Simulation summary

Within r²SCAN, SnTi3 (Pm-3m, No. 221) is found to have a computed band-gap energy of 0.00 eV.
GaNi2MgH (P4/mmm, No. 123) was studied in LDA, where its computed band-gap energy equals 0.00 eV.
Within r2SCAN+rVV10, KSc2Se6 (Immm) is found to have a computed band-gap energy of 0.00 eV.
LiNaSb2O4 (Pc, No. 7) was studied in r²SCAN, where its computed band-gap energy equals 3.52 eV.